Simulation summary

Task: estimate the DFT (PBEsol) result for La<sub>2</sub>CdZnSbPO<sub>2</sub> (I2<sub>1</sub>2<sub>1</sub>2<sub>1</sub>, no. 24).
Answer: ΔE<sub>mix</sub> vs. P-4m2 La<sub>2</sub>CdZnSb<sub>2</sub>O<sub>2</sub> and P-4m2 La<sub>2</sub>CdZnP<sub>2</sub>O<sub>2</sub> 19.90 meV/atom